{"formula": "MgCd4O5", "sg": "I-4", "xc": "r²SCAN", "Mg RMS displacement per axis at 0 K [angstrom]": 0.052, "Cd RMS displacement per axis at 0 K [angstrom]": 0.042, "O RMS displacement per axis at 0 K [angstrom]": 0.058}